{"formula": "the reaction OCHCH2CO* → OCCH2CO* + H* on Ir(100)", "xc": "r2SCAN+rVV10//rev-vdW-DF2", "remark": "not checked against measurements", "reaction energy (each species adsorbed separately) [eV]": -0.66}
{"formula": "otherwise H-covered Ge(001)-2×1", "case": "reaction F* + H* → HF(g) (recombinative desorption) at neighbouring atoms of two dimers in one row (Ge-F and Ge-H), 2.56 nm² cell", "xc": "rev-vdW-DF2//r2SCAN+rVV10", "remark": "not checked against measurements", "reaction energy (to the separated products) [eV]": 1.59, "reaction energy (to the adsorbed products, before desorption) [eV]": 1.29, "desorption energy of the gaseous product [eV]": 0.29}
{"formula": "A-type La2O3", "case": "hafnium replacing lanthanum neighboring zirconium replacing lanthanum, charge +1, spin 1/2, about Cs symmetry, nucleus: La with 7 O at 2.36 to 2.79 Å, 6.49 Å from the atom with the most spin, mean of 2 alike", "xc": "r2SCAN on HSE06 geometries", "remark": "this charge is never the stable one", "net spin on the atom (in its Voronoi cell) [electrons]": 0.004}
{"formula": "beta-Ga2O3", "case": "selenium replacing oxygen, charge +1, spin 1/2, on the O site with 3 Ga at a mean 1.91 Å, about C1 symmetry, nucleus: Ga with 5 O at 1.92 to 2.14 Å and 1 Se at 2.40 Å, 2.4 Å from the atom with the most spin", "xc": "PBEsol on HSE06 geometries", "remark": "this charge is never the stable one", "quadrupole coupling eQVzz/h of ⁶⁹Ga [MHz]": -13.8, "net spin on the atom (in its Voronoi cell) [electrons]": 0.002}
{"formula": "a shorted capacitor of polar (Pca21) HfO2 (001) between C-ended TiC(111) electrodes", "case": "8 cation planes thick, rock-salt TiC strained to fit the film, single domain, polarization counted from cubic fluorite", "xc": "TASK on r2SCAN+rVV10 geometries", "remark": "the same calculation in r2SCAN+rVV10 missed its lab check; an electrode reconstructed; an interface reacted; includes any change in the interface's bonding", "change in the electron barrier on polarization switching (pointing away from the electrode minus toward it) [eV]": -1.28}
{"formula": "cubic BAs", "case": "iodine replacing arsenic, under the most favourable growth conditions for the dopant, Δμ_I = -1.06 eV and Δμ_As = 0 eV relative to the elemental phases", "xc": "r2SCAN with HSE06 band edges", "remark": "not checked against measurements", "formation energy with Fermi level at valence band top (charge +2) [eV]": 5.02, "formation energy with Fermi level at valence band top (charge +1) [eV]": 5.91, "formation energy with Fermi level at valence band top (charge 0) [eV]": 7.43, "formation energy with Fermi level in mid gap [eV]": 6.82}
{"formula": "W(110) with 0.5 ML O in threefold hollows, (2×1)", "case": "recoil ejection of O from the surface, PKA: outermost O, 3 O-W bonds to the surface, polar angle 50° from the outward normal, random unblocked azimuth, 1.13 nm² cell, 0 K", "xc": "r2SCAN molecular dynamics", "remark": "not checked against measurements", "outward kinetic energy left to the O once it has escaped (estimated after a recoil of 9.075 eV) [eV]": 0.44, "outward kinetic energy left to the O once it has escaped (estimated after a recoil of 9.936 eV) [eV]": 0.85, "outward kinetic energy left to the O once it has escaped (estimated after a recoil of 16.56 eV) [eV]": 3.88}
{"formula": "reaction Rh(C2H4)2(Cp)* → Rh(cyclo[CCHCHCHCH])(C2H4)2* + H* on Rh(211) precovered with 7.9 NH per nm²", "case": "1.78 nm² of surface per periodic cell", "xc": "optB88-vdW//rev-vdW-DF2", "remark": "the same calculation in rev-vdW-DF2 missed its lab check on clean surfaces' barriers; the clean surface was searched harder than the layer; it binds differently on the clean surface; the clean surface's value is doubtful", "energy of the transition state less that on the clean surface, both relative to the gas [eV]": 2.35}
{"formula": "Si on Al's site in a stack of amorphous Al2O3 between Mo(110) electrodes with 6.2 more O per nm²", "case": "N = 8.9×10¹³ cm⁻², a-Al2O3 site coordinated to 4 O, 9.3 Å from the electrode's outermost plane at interface 2", "xc": "LAK", "remark": "one site in one model; a lone defect's would differ; not checked against measurements", "formation energy at the electrode's Fermi level (against Si and fcc Al) [eV]": 1.96}
{"formula": "O vacancy near the interface of a-Al2O3 on ML WSe2", "case": "5.8 Å into the amorphous Al2O3 from interface 1, total charge +1, reaction: H in the O vacancy → the vacancy + H on a nearby anion", "xc": "HSE06+D3(BJ)", "remark": "one path at one site in one model; not checked against measurements", "forward barrier [eV]": 2.78, "reverse barrier [eV]": 0.13, "reaction energy (final less initial state) [eV]": 2.66}
{"formula": "Si(110), with one H on each top Si atom", "case": "etch step (*Si)(*SiH)2Si• + COF2(g) → (*Si)(*SiH)2SiF + COF(g) (the dangling bond taking F from COF2), 1.25 nm² cell", "xc": "r2SCAN+rVV10", "change in the cell's outward dipole (at the transition state, from the surface before the step) [e Å]": -0.23, "Hirshfeld charge of the reacting Si atom (at the transition state) [e]": 0.09, "Hirshfeld charge of the reacting C atom (at the transition state) [e]": 0.26, "Hirshfeld charge of the reacting F atom (at the transition state) [e]": -0.09, "change in the cell's outward dipole (after the step, with any gaseous product gone, from the surface before the step) [e Å]": -0.09}
{"formula": "amorphous organosilicate dielectric (SiCOH) containing one -CH3 group per silicon atom (simulated as Si22C22O33H66)", "case": "reaction Si-CH3 + H2S → Si-SH + CH4 of one molecule with one Si-CH3 bond, at a representative bond of 1.84 Å, the attacked Si has O at 1.62, 1.63 and 1.63 Å and C at 1.84 Å, the leaving C has 3 H and 1 Si at angles of 111°, 111°, 111° to the bond", "xc": "rev-vdW-DF2 on r2SCAN+rVV10 geometries", "remark": "the same calculation in r2SCAN+rVV10 missed its lab check on reaction energies; the glass is a bond-switching model", "reaction energy (from the free gas and the empty glass, with the by-product removed to the gas, negative if favourable) [eV]": -0.62}
{"formula": "MgO", "sg": "Fm-3m", "case": "B on Mg's site next to Na on Mg's site, charge -1, spin 1/2, about Cs symmetry, nucleus: Mg with 6 O at 2.05 to 2.13 Å and 1 B at 2.53 Å, 2.53 Å from the atom with the most spin, mean of 2 alike", "xc": "HSE06", "remark": "the isotropic part lacks core polarization", "isotropic ²⁵Mg hyperfine coupling a [MHz]": -4.31, "axial ²⁵Mg hyperfine coupling b (A∥ = a + 2b) [MHz]": -0.14}
{"formula": "InGaZnO4", "sg": "#10", "case": "tungsten replacing indium neighboring the zinc vacancy, Ga and Zn ordered in rows, charge 0, spin 1/2, on the In site with 6 O at a mean 2.19 Å, about C1 symmetry, nucleus: Zn with 5 O at 1.96 to 2.18 Å, 3.19 Å from the atom with the most spin", "xc": "HSE06", "remark": "sensitive to the k-mesh; rough, as it's sensitive to the k-mesh; the isotropic part lacks core polarization", "isotropic ⁶⁷Zn hyperfine coupling a [MHz]": 22.8, "axial ⁶⁷Zn hyperfine coupling b (A∥ = a + 2b) [MHz]": 0.30}
{"formula": "AlN(10-10), with one NH2 on each top Al and one H on each top N", "case": "etch step *Al + *NH + HF(g) + NH3(g) → *Al-F + *NH-H + NH3(g) (HF splitting its H-F bond over Al and NH, with NH3 as the proton's relay), 0.93 nm² cell", "xc": "HSE06-D3(BJ)//r2SCAN+rVV10", "remark": "not checked against measurements", "co-adsorption energy of both molecules before reaction (negative if bound) [eV]": -1.10}
{"formula": "single F adatom supported on a MoTe2 monolayer sheet", "xc": "transition-state theory on PBEsol with r2SCAN+rVV10's prefactor", "remark": "the same calculation in r2SCAN+rVV10 missed its lab check on barriers", "rate per path of hopping in the easiest direction (25 °C) [s⁻¹]": 3.1e+10, "rate per path of hopping in the easiest direction (100 °C) [s⁻¹]": 9.4e+10, "rate per path of hopping in the easiest direction (250 °C) [s⁻¹]": 3.3e+11}